Calculated properties

formula  case  functional  remark  result
acid dissociation [Mo(OH)(H$_{2}$O)$_{5}$]²⁺ ⇌ [Mo(OH)$_{2}$(H$_{2}$O)$_{4}$]⁺ + H⁺ in water  -  PBE0-D3(BJ)/SMD//B3LYP-D4 with no outer waters and a literature proton hydration energy  the same calculation in ωB97M-V/SMD missed its lab check; the method's mean absolute error on like measurements is 4.1 log units  pKa value at 25 °C 3.8
CH$_{3}$CH(CH$_{3}$)NCH* → CH$_{3}$C(CH$_{3}$)NCH* + H* on Ni/Si-terminated NiSi(111)  -  r2SCAN+rVV10//rev-vdW-DF2  not checked against measurements  Δ$_{r}$E for separately adsorbed species -0.18 eV
amorphous Ga$_{2}$O$_{3}$ (a-Ga$_{2}$O$_{3}$)  H atom (of a hydroxyl; nearest O at 0.994 and 1.69 Å; its O has Ga at 1.86 Å (which has 4 O), Ga at 1.96 Å (5 O)) at interstitial H (charge +1; as a hydroxyl; nearest metals Ga at 2.4 Å, Ga at 2.5 Å, Ga at 2.6 Å, Ga at 2.7 Å and Ga at 3.2 Å)  DFT (r2SCAN)  such values missed their lab check, which had only other elements; a learned potential made the glass  ²H NMR quadrupolar coupling parameter C_Q 0.204 MHz; η (EFG) 0.05
a-SiO$_{2}$ with an OH site density of 4.1 sites/nm²  MoO2Br2 adsorbed on a full inhibitor layer of bis(dimethylamino)dimethylsilane (bound by SiMe2(NMe2)2 + H* → SiC4H12N* + C2H7N; 2.1 per nm²), less one molecule per cell,, simulation cell cross-section 1.45 nm²  transition-state theory on rev-vdW-DF2//r2SCAN+rVV10  not checked against measurements; one patch of a glass that a learned potential made; the reference layer relaxed to a lower form; the slab has a lower form; with estimated vibrations  lg(k$_{des}$/s⁻¹), molecular desorption, T = 250 °C 12.0